formula  space group  method  coherence fraction κC/(κP + κC) at 300 K from r2SCAN BTE calculations [%]  κL,max/κL,min at 300 K (r2SCAN, BTE)  lowest directional κL at 300 K (r2SCAN, phonon BTE) [W m⁻¹ K⁻¹]  mean fractional phonon linewidth at T = 300 K from r²SCAN Boltzmann transport calculations [%]  avg. lattice thermal conductivity (LTC) at 300 K with the r2SCAN meta-GGA [W m⁻¹ K⁻¹]  experimental value
BaTi2O5  C2  Boltzmann equation in r²SCAN  25.79  1.33  2.32  3.65  2.73  thermal conductivity = 0.0302 W/(cm K), or 3.02 W/(m K) (328.3 K)